DFT results

HfTiZrS3Se3 in R3
functional: LDA (VWN)
remark: doubtful: it includes the strain energy of another functional's geometry
mixing energy relative to Hf2ZrS3Se3 and Ti2ZrS3Se3 in the R3 structure: 7.759 meV atom⁻¹